DFT results

Task: estimate the r2SCAN result for an added scandium atom in sp²-hybridized amorphous BN (q = +1, average of the lowest-energy sites of the cells) (remark: this method missed its lab check; the glass is a bond-switching model; the guest binds to a flaw of the glass in some cells; an electronic state is unsure).
Answer: distance from Sc to its nearest atom 2.07 Å